Computed values

1. Tl6I5Br [C2/m]: r2SCAN+rVV10 volume 40.9 Å³ per atom
2. Ge₂As₂Se₅ [#164]: r2SCAN+rVV10 shifted to the HSE06 gap refractive index at 589 nm (across c) 4.73, refractive index at 589 nm (along c) 6.51